- W3Mo4 [I4/mmm], neutral W vacancy (next to 8 Mo), 35-atom cell: HISS density of states within about 0.4 eV of the Fermi energy 0.402 states/eV per atom
- trigonal Mn4FeGe3 [P-31m, no. 162], neutral vacant germanium site (Va(Ge)), 32 atoms/cell: r²SCAN density of states within about 0.4 eV of the Fermi energy 0.466 states/eV per atom, DOS spin polarization near EF -27.36 %, M_tot per cell 61.97 μB, maximum atom-resolved spin moment 3.802 μB